{"formula": "La1 Ni1", "sg": "Cmcm, no. 63", "xc": "r²SCAN", "plasma frequency ω_p [eV]": 4.5, "RMS Fermi speed [×10⁶ m/s]": 0.47, "electron–phonon coupling-weighted log-average phonon energy ħω_log [meV]": 8.0, "Allen–Dynes root-mean-square phonon frequency ω_2 [meV]": 9.5, "λ⟨ω²⟩ [meV²]": 67, "phonon energy at 50% of the integrated e-ph coupling strength λ [meV]": 8.2}